Computed values

When interstitial Ru in monoclinic HfO2 [P21/c] (net spin 1 μB at charge +3 and 2 μB at charge +2) is calculated with r²SCAN (remark: a lower electronic state was found; the spin is unsure; such energies were too low in their lab check), the vertical emission energy if radiative (electron capture at charge +3) is 1.46 eV.